a-In2O3, In atom (neighbours O at 2.12, 2.15, 2.30, 2.31, 2.39 and 2.58 Å; H at 1.84 Å; nearest metal In at 3.14 Å; 1.84 Å from the defect) at interstitial H (charge -1; as H on metal; nearest metals In at 1.8 Å, In at 2.0 Å, In at 2.2 Å, In at 3.0 Å and In at 3.4 Å) by LAK ΔSCF on r²SCAN geometries (remark: not checked against measurements; a learned potential made the glass; usually not the lowest form at this charge; includes a lasting rearrangement of the glass; without the cell's charged background, about 0.2 eV higher per unit of positive charge) -> ΔBE(In 3d) relative to the In mean in the defect-free film 0.10 eV
melt-quenched amorphous InGaZnO4 (quench rate 3 K/ps), metal atom (of those within 4 Å) whose 1s level changes most at interstitial H (charge +1) by r²SCAN ΔSCF (remark: not checked against measurements; a learned potential made the glass; without the cell's charged background, about 0.2 eV higher per unit of positive charge; some sites include a lasting rearrangement of the glass) -> mean In 3d core-level binding-energy shift over the 7 sites bonded to 5 O (relative to the In mean in the defect-free film) 0.39 eV, mean In 3d core-level binding-energy shift over the 8 sites bonded to 6 O (relative to the In mean in the defect-free film) 0.09 eV
amorphous In-Ga-Zn oxide (In:Ga:Zn = 2:1:2), In atom (with a share of the trapped electrons; neighbours O at 2.16, 2.20, 2.25, 2.27 and 2.28 Å; nearest metal Ga at 2.98 Å; 1.94 Å from the defect) at an O vacancy (charge 0; the missing O was bonded to 2 In and 2 Zn; nearest metals Zn at 1.6 Å, Zn at 1.7 Å, In at 1.9 Å, In at 2.6 Å and Ga at 3.4 Å) by LAK ΔSCF on r²SCAN geometries (remark: not checked against measurements; a learned potential made the glass) -> ΔBE(In 3d) relative to the In mean in the defect-free film -0.18 eV
amorphous In-Ga-Zn oxide (In:Ga:Zn = 2:2:1), In atom (with a share of the trapped electrons; neighbours O at 2.21, 2.24, 2.30, 2.47 and 2.63 Å; nearest metal Zn at 2.73 Å; 3.31 Å from the defect) at interstitial H (charge -1; as a hydroxyl; nearest metals Ga at 2.3 Å, Ga at 2.8 Å, In at 2.9 Å, Zn at 2.9 Å and In at 3.3 Å) by r²SCAN ΔSCF (remark: not checked against measurements; a learned potential made the glass; metals trap two of the electrons, and in HSE06 such forms are almost never as stable as charge +1; includes a lasting rearrangement of the glass; without the cell's charged background, about 0.2 eV higher per unit of positive charge) -> ΔBE(In 3d) relative to the In mean in the defect-free film -0.66 eV